| Compound | Space group | System | Method | Remark | Result |
|---|---|---|---|---|---|
| alpha-Al₂O₃ | No. 167 | N dopant on an O site neighboring a C dopant on an Al site, defect charge -1, electron spin 1/2, point symmetry ~C1 | DD-PBE0 on HSE06 geometries | this charge is never the stable one | N↑ − N↓ summed over all Al atoms 0.08 electrons; N↑ − N↓ summed over all C atoms 0.65 electrons; N↑ − N↓ summed over all N atoms 0.09 electrons; N↑ − N↓ summed over all O atoms 0.18 electrons |
| wurtzite AlN | No. 186 | As dopant on a N site, defect charge +2, total spin 1, approximate point group Cs | r²SCAN on HSE06 geometries | - | N↑ − N↓ summed over all Al atoms 0.24 electrons; N↑ − N↓ summed over all As atoms 0.91 electrons; N↑ − N↓ summed over all N atoms 0.84 electrons |